Computed values

| Compound | Symmetry | System | Functional | Remark | Result |
|---|---|---|---|---|---|
| Ni$_{2}$FeOsO$_{6}$ | No. 146 | (01-15) facet | r2SCAN+U | may be polar | γ$_{surf}$ 1.6 J m-2 |
| B2 ScPt | Pm-3m | - | r2SCAN | - | magnetic moment per atom 0.0 μB/atom |
| MnCuZnP$_{2}$ | No. 6 | - | r2SCAN+rVV10 | - | D$_{calc}$ 5.92 g/cm^3; E$_{compound}$ − E$_{competing}$ phases 187 meV atom⁻¹; cohesive energy of the solid 3.45 eV per atom; density of states at the Fermi energy 0.28 per eV per atom |
| Ca5Ru2N6 | C2/c | - | PBEsol+DMFT at 600 K | - | magnetic-ion character at the poorer band edge in DMFT, set to 0 if gapless or if a wide band determines the gap 0.00 % |